DFT results

Ni2GaSb (space group Pmn21) (+3.6% biaxial strain in the (001) plane) was studied in r2SCAN, where its electronic density of states near the Fermi level (within about 0.2 eV) equals 0.316 states/eV per atom.